First-principles data

single-layer SnTe with the SnS-type structure, zigzag strain: -2%, armchair axis: fixed, ions relaxed, initial structure: polar | DFT (r2SCAN) (remark: not checked against measurements) | σ_2D along the armchair direction (tensile > 0): -0.35 N/m | 2D stress in the zigzag direction (tensile positive): -0.86 N/m